First-principles data

1. La<sub>6</sub>CuAgAl<sub>6</sub>Si<sub>4</sub> (P-62m, No. 189): PET-MAD-S 1.6 (machine-learned potential) formation energy -0.58 eV per atom
2. Ni<sub>8</sub>CuAu<sub>3</sub> (P-6m2, No. 187): LAK density of states within about 0.4 eV of the Fermi level 0.939 states/eV per atom, spin polarisation near the Fermi level -68.94 %, largest spin moment on one atom 0.988 μB
3. Si<sub>5</sub>C<sub>2</sub>Ge<sub>3</sub> (R3m, No. 160): MACE-MPA-0 (machine-learned potential) lowest optical phonon at the zone centre (negative if imaginary) 54.70 cm⁻¹
4. Mn<sub>4</sub>Fe<sub>2</sub>GaGe (Pmmm, No. 47): PBEsol+DMFT largest lasting moment of a d shell in the paramagnet 2.124 μB, largest instantaneous moment of a d shell 2.752 μB
5. Bi2RuFeO6 (P4/mmm): LDA magnetic moment 0.52 μB per atom
6. Ta<sub>2</sub>PdSb<sub>3</sub> (P-4m2, No. 115): PBEsol (remark: without LO-TO splitting) highest zone-center phonon 204 cm⁻¹
7. Pt4AuNi5 (P4/mmm): PBEsol density 16.24 g/cm³, mean distance to the nearest neighbour 2.603 Å, lattice constant a 2.696 Å, lattice constant c 17.88 Å, mean distance from the Au site to its 12 nearest neighbours 2.683 Å
8. Al<sub>2</sub>SnS (I-42d, No. 122): r²SCAN hole mass (harmonic mean over directions) 1.181 m_e, shear modulus (Hill average) 29.74 GPa, Young's modulus (Hill average) 76.07 GPa, elastic constant C11 79.80 GPa, elastic constant C12 48.55 GPa